Computed values

- Sr₂Ag₂In (space group C2/c), (100) surface plane, film thickness 5.1 Å: r²SCAN+D4 WF 2.40 eV
- HfTi2VSe8, I substituting for Se (next to 1 Hf and 2 Ti) in a sheet, 1 in 16: PBEsol (remark: doubtful) WF 5.27 eV
- SrNbIr (space group P4/nmm), (100) surface plane, film thickness 11.3 Å: r²SCAN+D3(BJ) WF 3.19 eV
- ZrRu₂Si₂, film, in (100) orientation,, approximately 8 Å thick, indexed in the ordered unit cell, with Pd on the outermost Ru sites: HSE06 (remark: doubtful) WF 4.70 eV
- Ni₃Si (space group I4/mmm), (100) surface plane, film thickness 8.7 Å: LDA WF 4.84 eV
- LaYRuCu, film, in (110) orientation,, approximately 7 Å thick, with Ag on the outermost Cu sites: PBEsol WF 3.35 eV
- Au₃In₃Sn (space group R3̄), (0001) surface plane, film thickness 11.3 Å: PBEsol WF 4.26 eV
- Ag₂Cu₄Al (space group R3m), (112̄0) surface plane, film thickness 6.8 Å: mBEEF WF 4.31 eV
- MoCr₈, film, in (101) orientation,, film thickness ~8 Å, {310}-oriented with respect to the parent cubic axes: HLE17 WF 4.29 eV
- NbPt₂ (space group Immm), (100) surface plane, film thickness 7.0 Å: HSE03+SOC WF 4.61 eV
- Pd₄Ge (space group Cmmm), (100) surface plane, film thickness 8.0 Å: LDA WF 5.01 eV
- ordered Ba₀.₇₅Sr₀.₂₅ (space group Cmcm), (001) surface plane, film thickness 10.3 Å: HSE06 WF 2.40 eV
- W2GeSi3 (space group P21/m), (001) surface, 7.9 Å film: r²SCAN+SOC WF 4.83 eV
- Ir₅Pt (space group Cmmm), (010) surface plane, film thickness 11.6 Å: r²SCAN+SOC WF 5.62 eV
- Ag₃Cu₂ (space group P4mm), (110) surface plane, film thickness 6.1 Å: r2SCAN (remark: doubtful) WF 4.43 eV
- BaPdAlSi₂ (space group I4̄m2), (100) surface plane, film thickness 6.4 Å: PBEsol+SOC WF 3.66 eV
- Au₂AgZn (space group P4/mmm), (110) surface plane, film thickness 8.3 Å: WC WF 4.61 eV
- Zr₃RhGa₅ (space group P6̄2m), (101̄0) surface plane, film thickness 11.4 Å: HSE06 WF 3.62 eV
- TaZn8 (space group I4/mmm), (100) surface, 8.2 Å film: WC WF 3.84 eV
- TaMoS₃Se (space group Pmc2₁), 2D slab, number of layers: 1: r²SCAN+D3(BJ) (remark: doubtful) WF 6.07 eV
- YCoGe2 (space group Cmcm), (100) surface, 8.2 Å film: r2SCAN WF 3.84 eV
- Sc₃Se₂S₂ (space group C2/m), (110) surface plane, film thickness 3.5 Å: r2SCAN WF 4.18 eV
- BaPd₂Au (space group R3̄m), (101̄0) surface plane, film thickness 6.7 Å: MS-B86bl WF 3.07 eV
- Ti3Ru2Sn3 (space group P-62m), (10-10) surface, 12.6 Å film: PBEsol WF 4.23 eV